DFT results

1. Ni4PdPt3 [#99]: DFT-r2SCAN net moment 0.6 μB per atom
2. Hf2CrMn3 [#166]: DFT-r2SCAN net moment 0.6 μB per atom